Computed values

Task: estimate the HSE06 on r2SCAN geometries result for a Zn atom (neighbours O at 1.90, 1.90 and 2.02 Å; nearest metal Zn at 3.00 Å; 1.75 Å from the defect) at an O vacancy (charge +1; the missing O was bonded to 2 In, 1 Ga and 1 Zn; nearest metals Zn at 1.8 Å, In at 2.0 Å, Ga at 2.1 Å, In at 3.1 Å and Ga at 3.6 Å) in InGaZnO4 quenched into the amorphous state at 3 K ps⁻¹ (remark: a learned potential made the glass; it may ionize in a larger cell; this form is never the stable one in HSE06).
Answer: s-projected atomic spin population (PAW sphere) 0.021 electrons, p spin population ρ_p inside the atom's PAW sphere 0.031 electrons and d contribution to the atomic spin moment inside the PAW sphere 0.020 electrons

Task: estimate the one-shot HSE06 on r2SCAN+rVV10 orbitals and geometries result for a substrate-free Hf0.5Zr0.5O2 film 8 cation layers thick, cut parallel to the (112) plane of the tetragonal P42/nmc crystal (indices based on a 3.6 × 3.6 × 5.2 Å unit cell, layered Hf/Zr ordering, 5 adsorbed H2O per face, 37 Å² surface cell) (remark: not checked against measurements; the film left that phase as it relaxed, and what it became depends on the search).
Answer: slab energy in excess of the bulk crystal and free H2O at 0 K, divided by the total area of both surfaces -0.892 J/m2 and relative energy (references: bulk monoclinic P21/c and free H2O, 0 K) -129.2 meV per cation

Q: What does ωB97M-V//ωB97X-D3(BJ) give for gaseous ZrCl2(dmp) (name: dichloro(3-dimethylaminopropyl)zirconium) (remark: not checked against measurements)?
A: The IE_ad is 5.65 eV.

Task: estimate the HSE06-D3(BJ)//r2SCAN+rVV10 result for the reaction [C2H3O2]* + Ru(EtCp)2 → EtCp* + [C2H3O2]Ru(EtCp) (Ru(EtCp)2 = bis(ethylcyclopentadienyl)ruthenium) at a full inhibitor layer of acetic acid (bound by AcOH + OH* → C2H3O2* + H2O; 3.4 per nm²) on amorphous SiO2 with 4.1 OH per nm² (1.45 nm² cell) (remark: not checked against measurements; one patch of a glass that a learned potential made; the slab has a lower form).
Answer: reaction energy from the separated reactants to the adsorbed products 2.12 eV and overall energy change of reaction from isolated reactants to isolated products 2.96 eV

Task: estimate the optB88-vdW//rev-vdW-DF2 result for AlFI3* → AlFI2* + I* on Al/Ir-terminated IrAl(110) (remark: this method puts whole depositions too far uphill; a bond is so stretched that an adsorbate may be little more than its pieces).
Answer: surface reaction energy ΔE, each adsorbate in its own cell -0.47 eV

Task: estimate the r2SCAN+rVV10 result for MeSO3H adsorbed on 4H-SiC(0001), with one OH on each top Si atom (coverage 1.02 per nm², intact) (remark: an idealized termination).
Answer: energy cost of deforming the surface to its adsorbed geometry 0.19 eV, energy cost of distorting the adsorbate from its free geometry to its adsorbed geometry 0.08 eV, interaction energy of adsorbate and substrate frozen in their adsorbed geometries -1.07 eV and ΔE_c,nl on adsorption (nonlocal dispersion term) -0.26 eV

Q: What does scalar-relativistic r2SCAN give for an isolated pair of neutral Sn and W atoms (lowest electronic state found)?
A: The energy of the next electron configuration found above the lowest at 1 Å separation is 0.64 eV, the energy of the next electron configuration found above the lowest at 1.1 Å separation is 0.63 eV, the energy of the next electron configuration found above the lowest at 1.2 Å separation is 0.17 eV, the energy of the next electron configuration found above the lowest at 1.3 Å separation is 0.82 eV, the energy of the next electron configuration found above the lowest at 1.4 Å separation is 0.02 eV and the energy of the next electron configuration found above the lowest at 1.5 Å separation is 0.40 eV.

Task: estimate the r2SCAN+rVV10//rev-vdW-DF2 result for CHCCHCC(a) → CHCCH(a) + C2(a) on the molybdenum (110) surface (remark: not checked against measurements).
Answer: surface reaction energy ΔE, each adsorbate in its own cell -0.61 eV